Computed values

Compound & Space group & Case & Functional & Result \\
\hline
CsRbH4N2 & Pm & -3% biaxial strain in the (001) plane & r2SCAN meta-GGA & static dielectric constant 14.0 \\
SrIr2Si2 & I4/mmm & - & r2SCAN meta-GGA & resistivity from phonons at 300 K (in the basal plane) 18.80 μΩ cm; resistivity from phonons at 300 K (along c) 11.05 μΩ cm; electron-phonon coupling constant λ 0.231; electrons' mean free path at 300 K 14.18 nm \\